DFT results

crystal, space group, system, method, remark, result, measured
GeBiSbTe4, No. 12, "2D sheet, layer count 1", HSE06@PBE, -, computed E_g (direct) 1.309 eV, "bulk GeBiSbTe4 (trigonal, R-3m): band gap 0.2 eV"
HgZn2S2Se, No. 156, "Au_Hg center, 1 out of 4", TASK, "doubtful: the moment doesn't fit the electron count, so bands are partly filled on this k-mesh", computed widest DOS gap near the Fermi level E_F 1.380 eV; computed ε(lowest unoccupied) − ε(highest occupied) 0.000 eV, -